the aqueous species Fe(C3H2O4)2(H2O)2⁻ (octahedral, sextet, ligand bound by 4 carboxyl O; ligand, in any protonation state: malonate) was studied in B3LYP-D4/C-PCM with no outer waters, where its shortest bond length from Fe to the ligand's carboxyl O equals 1.971 Å, its longest bond length from Fe to the ligand's carboxyl O equals 1.980 Å and its bond length from Fe to water equals 2.164 Å.